Computed values

At the rigid-ion Morse (force field) level, Al2O3 (R3m) (+0.8% uniaxial strain along [0001]) shows a strain energy per atom of 0.506 meV per atom and a σ (uniaxial, tension positive) of 2.401 GPa.
At the Stillinger-Weber (force field) level, Cd6 S3 Se2 Te1 (P31m, No. 157) (+1.5% axial strain in the [1-100] direction) shows a strain energy per atom of 1.592 meV per atom and a σ (uniaxial, tension positive) of 1.226 GPa.
At the GGA-PBEsol level, a sheet of GeS (+2.4% uniaxial strain in its plane, at right angles to a shortest lattice vector, other dimensions held) shows a strain energy per atom of 1.593 meV per atom and an in-plane uniaxial stress (+ tensile, − compressive) of 0.555 N/m.
According to PBE+D3(BJ), CdI2-type HfSe2 ((0001) in-plane biaxial strain of +3%) has a strain energy per atom of 16.72 meV per atom and an avg. in-plane stress (+ = tension) of 3.773 GPa.